At the RPBE level, a gallium dangling bond back-bonded to three nitrogen atoms near the interface of Si3N4 on polar Al0.25Ga0.75N faces (0.6 Å into the Al0.25Ga0.75N from interface 1, the metal face, (0001), of Al0.25Ga0.75N against Si3N4, total charge 0, reaction: Ga• + H2O → Ga-OH + H) (remark: one path at one site in one model; the bonds that change differ from those named; a higher saddle may be missing; not checked against measurements) shows a saddle-point energy relative to the neutral dangling bond and H2O at infinite separation of 1.56 eV. According to LC-ωPBE-D3(BJ)/SMD//B3LYP-D4, the aqueous oxidation of the Si-H bond of Si(OH)-H on an edge of a ten-atom cage cut from silicon and capped with H, as on a (100) face (a cluster model of silicon) by H2O2 (3 further explicit waters, etchant at 1 mol/L, multistep oxidation) (remark: this method missed its lab check; in ωB97M-V/SMD it lies below a neighboring minimum, so is no barrier from that side) has a G(TS1) − G(separated reactants) for Si–O bond formation with H transfer at 25 °C of 72.2 kJ mol⁻¹.